trigonal Sc3In2Al3N8 (space group #156), neutral missing In atom (v(In)) (site 2 of 2), 48-site supercell by AM05 → cell spin magnetic moment 2.975 Bohr magnetons, maximum local spin moment 0.594 Bohr magnetons
monoclinic Cu2In2SiS6 (space group #9), neutral missing Cu atom (v(Cu)) (site 1 of 2), 44-site supercell by r2SCAN (remark: doubtful) → cell spin magnetic moment 0.375 Bohr magnetons, maximum local spin moment 0.157 Bohr magnetons
tetragonal KBrF4 (space group #140), Se incorporated on the F sublattice (Se(F)), 1 out of 16 by LDA → cell spin magnetic moment 1 Bohr magnetons, maximum local spin moment 0.363 Bohr magnetons
rhombohedral InGaZnO4 (space group #160), Li incorporated on the Ga sublattice (Li(Ga)), 1 out of 7 by r2SCAN-L → cell spin magnetic moment 2 Bohr magnetons, maximum local spin moment 0.211 Bohr magnetons
α-SrSiO3 (space group C2/c), Nb substituting for Si (site 2 of 2), 1 in 6 by PBEsol+U → cell spin magnetic moment 1 Bohr magnetons, maximum local spin moment 0.744 Bohr magnetons
Mo5S7SeTe2, I incorporated on the Te sublattice (I(Te)) (site 2 of 2) in a sheet, dopant: I, 25% by rMS-RPBEl → cell spin magnetic moment 1 Bohr magnetons, maximum local spin moment 0.350 Bohr magnetons
orthorhombic ScInAl2N4 (space group #25), neutral missing In atom (v(In)), 32-site supercell by r2SCAN (remark: doubtful: the moment doesn't fit the electron count, so bands are partly filled on this k-mesh) → cell spin magnetic moment 2.623 Bohr magnetons, maximum local spin moment 0.248 Bohr magnetons
monoclinic SiS2 (space group #14), Mo incorporated on the Si sublattice (Mo(Si)), 1 out of 12 by r2SCAN+rVV10 → cell spin magnetic moment 2 Bohr magnetons, maximum local spin moment 1.303 Bohr magnetons